Computed values

## zircon-type ZrSiO$_{4}$, La$_{Zr}$-F$_{O}$, charge +1, spin 1/2, about C1 symmetry, nucleus: Si with 4 O at 1.60 to 1.65 Å, 1.65 Å from the atom with the most spin
DD-PBE0 on HSE06 geometries results
remark: the defect's images may have set the spin's place; the isotropic part lacks core polarization
isotropic ²⁹Si hyperfine coupling a: 24.5 MHz
axial ²⁹Si hyperfine coupling b (A∥ = a + 2b): -0.95 MHz

## a regular Ga-O bond near the interface of Al2O3 on In0.5Ga0.5As(110), 0.0 Å into the amorphous Al2O3 from interface 1, the upper (110) face of In0.5Ga0.5As against Al2O3, total charge 0, reaction: Ga-O + H2 → Ga-H + H-O
HISS results
remark: one path at one site in one model; not checked against measurements
energy of the initial state relative to the neutral site alone and H2 in the gas: 0.31 eV
energy of the transition state relative to the neutral site alone and H2 in the gas: 0.94 eV
energy of the final state relative to the neutral site alone and H2 in the gas: 0.51 eV

## C-type scandia, Zr$_{Sc}$-F$_{O}$, charge 0, on the Sc site with 6 O at 2.08 to 2.16 Å
r2SCAN meta-GGA results
remark: such values missed their lab check
initial-state O 1s binding-energy shift from the perfect crystal (one atom 3.4 Å from the defect's centre): 0.14 eV
initial-state O 1s binding-energy shift from the perfect crystal (one atom 3.5 Å from the defect's centre): 0.17 eV
initial-state O 1s binding-energy shift from the perfect crystal (one atom 4.2 Å from the defect's centre): 0.12 eV
initial-state O 1s binding-energy shift from the perfect crystal (one atom 4.4 Å from the defect's centre): 0.06 eV
initial-state O 1s binding-energy shift from the perfect crystal (one atom 4.6 Å from the defect's centre): 0.26 eV

## fluorinated β-Ga2O3(010), with 11.6 F per nm², reaction Ga* + 3 F* + en(g) → Ga vacancy + GaF3(en)(g) (en = ethylenediamine) at a top Ga atom (originally bonded to 3 F and 2 O), 1.37 nm² cell
r2SCAN+rVV10 results
remark: not checked against measurements; the surface is metastable, as it has a lower form
overall reaction energy per atom removed: 2.80 eV

## elementary step CH$_{3}$CH(CH$_{3}$)OH* → CH$_{3}$CH(CH$_{2}$)OH* + H* on Cl-covered Ir(111) with 7.8 preadsorbed Cl atoms per nm², 1.03 nm² cell
rev-vdW-DF2 results
remark: the layer rearranges into a higher form than its reference, and a lower one may exist; the search may have missed a lower arrangement of the layer
C-H distance in the transition state (breaking bond): 1.55 Å
magnitude of the transition state's imaginary frequency (rigid slab): 737 cm-1
net Bader charge on the adsorbate in the transition state: 0.23 e
zero-point correction to the forward barrier: -0.12 eV

## H interstitial near where SiO$_{2}$ meets the (1-100) face of GaN, 3.3 Å into the amorphous SiO2 from interface 1, bonded to 1 O at charge +1, bonded to 1 Si at charge -1
HSE06 hybrid DFT results
remark: one site in one model; one charge is only metastable; its depth differs with its charge; this method missed its lab check; includes rebonding
mass-weighted displacement ΔQ between the charge states (+1/-1): 8.6 amu^½ Å

## h-BN-like Al$_{0.75}$Sc$_{0.25}$N with 6.25% Hf and 2.08% compensating vacancies on the cation sublattice, constrained to be planar, clamped to the wurtzite phase's (0001) plane at 0% biaxial strain, one quasi-random Al32Sc12Hf3N48 cell
r2SCAN+rVV10 results
remark: not checked against measurements
lattice constant a: 3.274 Å
lattice constant c: 4.496 Å

## indium gallium oxide (amorphous, 1 In per 2 Ga), Ga atom (bonded to 5 O; 2.46 Å from the defect) at interstitial H (charge -1; as H on metal; nearest metals Ga at 1.7 Å, In at 2.1 Å, Ga at 2.5 Å, Ga at 3.1 Å and Ga at 3.4 Å)
HSE06 on r2SCAN geometries results
remark: such values missed their lab check; a learned potential made the glass; usually not the lowest form at this charge
quadrupole coupling C_Q of ⁷¹Ga: 23.1 MHz

## A-lanthana, Co$_{La}$ defect, charge -1, spin 3/2, about C3v symmetry, nucleus: La with 7 O at 2.37 to 2.84 Å, 3.92 Å from the atom with the most spin, mean of 6 alike
HSE06 hybrid DFT results
remark: hardly checked against measurements for such a metal; the isotropic part lacks core polarization
principal ¹³⁹La hyperfine value (smallest in size): 1.72 MHz
principal ¹³⁹La hyperfine value (middle in size): 2.06 MHz
principal ¹³⁹La hyperfine value (largest in size): 2.82 MHz

## oxygen interstitial near the heterointerface of an amorphous Al$_{2}$O$_{3}$ film on amorphous SiO$_{2}$, 2.0 Å into the amorphous Al2O3 from interface 1, bonded to 1 Al + 1 O at charge +1, bonded to 3 Al at charge -2
r2SCAN meta-GGA results
remark: one site in one model; a metastable level in HSE06; the glass itself may hold the carrier; includes a wider rearrangement of the stack; not converged with the cell's size; its depth differs with its charge; the same calculation in HSE06 missed its lab check
transition level above valence band of amorphous Al2O3 (0/-1): 0.50 eV
transition level above valence band of amorphous Al2O3 (-1/-2): 0.78 eV

## monoclinic HfO2 (P21/c), Ca on Hf's site next to N on O's site, charge 0, spin 1/2, on the O site with 3 Hf at a mean 2.08 Å, about C1 symmetry, nucleus: N with 1 O at 1.37 Å, 2 Hf at 2.28 to 2.40 Å and 1 Ca at 2.43 Å, part of the defect and with the most spin
PBEsol on HSE06 geometries results
isotropic ¹⁴N hyperfine coupling a: 19.2 MHz
axial ¹⁴N hyperfine coupling b (A∥ = a + 2b): 32.2 MHz
quadrupole coupling eQVzz/h of ¹⁴N: -6.02 MHz
net spin on the atom (in its Voronoi cell): 0.642 electrons

## gallium(III) nitride (P6$_{3}$mc), recoiling N atom, wurtzite structure, bonded to 4 Ga, 192-atom cell at 0 K, kicked along [-1 0.57 0.43 0.55], 33° from pointing at a bonded neighbour, on a line that passes 1.1 Å from the Ga atom 1.6 Å ahead, one trajectory after a recoil of 17.2 eV
r2SCAN molecular dynamics results
distance of the struck atom from its site (at 2.92 fs): 0.44 Å
distance of the struck atom from its site (at 3.66 fs): 0.54 Å
distance of the struck atom from its site (at 5.16 fs): 0.74 Å
distance of the struck atom from its site (at 7.64 fs): 0.98 Å
distance of the struck atom from its site (at 11.81 fs): 1.30 Å
distance of the struck atom from its site (at 17.48 fs): 1.70 Å

## magnesia, v$_{Mg}$-Al$_{Mg}$, charge 0, spin 1/2, about Cs symmetry, nucleus: Al with 6 O at 1.91 to 2.06 Å, part of the defect, 3.58 Å from the atom with the most spin
r2SCAN on HSE06 geometries results
remark: HSE06, which gave the structure, may spread the hole too far; its structure isn't quite that of the measured centre; the isotropic part lacks core polarization
isotropic ²⁷Al hyperfine coupling a: -1.60 MHz
axial ²⁷Al hyperfine coupling b (A∥ = a + 2b): 0.30 MHz

## Al(CH$_{3}$O)I$_{2}$ adsorbate on D0₂₃-type ZrAl$_{3}$(110), Al termination
rev-vdW-DF2 results
C-O bond length within the adsorbate: 1.44 Å
longest Al-I bond length within the adsorbate: 2.73 Å

## amorphous In-Ga-Zn oxide (In:Ga:Zn = 10:1:1), O atom (bonded to 2 In and 1 Ga; 3.35 Å from the defect) at an O vacancy holding one H (charge +1; as H on metal; the missing O was bonded to 2 In and 1 Ga; nearest metals Ga at 2.0 Å, In at 2.3 Å, In at 2.7 Å, Zn at 3.7 Å and Ga at 3.8 Å)
r2SCAN meta-GGA results
remark: such values missed their lab check; a learned potential made the glass
quadrupole coupling C_Q of ¹⁷O: 4.89 MHz
field-gradient asymmetry η: 0.64

## alpha-quartz GeO2 (P3121), Be on Ge's site, with the pure elements as reservoirs
HSE06 hybrid DFT results
remark: not checked against measurements
formation energy with Fermi level in mid gap: 2.64 eV
most stable charge with Fermi level in mid gap: -1 e
formation energy with Fermi level at valence band top (charge -1): 5.43 eV
formation energy with Fermi level at valence band top (charge -2): 8.62 eV